First-principles data

When the ligand transfer Cl* + HCOOH → HCOO* + HCl, which hands HCOO to a top Co atom (originally bonded to 5 Cl) on (10-14)-oriented CoCl2 surface (1.49 nm² cell) is calculated with r²SCAN+rVV10, the O-Co separation at the saddle point (bond formed in the reaction) is 2.04 Å, the H-Cl separation at the saddle point (bond formed in the reaction) is 1.34 Å, the r(H-O) at the TS, bond broken is 1.63 Å, the r(Cl-Co) at the TS, bond broken is 3.03 Å and the lower bound on the imaginary frequency of the transition state is 83 cm⁻¹.